## orthorhombic B2 Ba4 N4 O1 (space group Cmce), germanium atom occupying a boron lattice site, 1-in-8 replacement
optPBE-vdW results
net spin moment of the cell: 1 μB
largest spin moment on one atom: 0.203 μB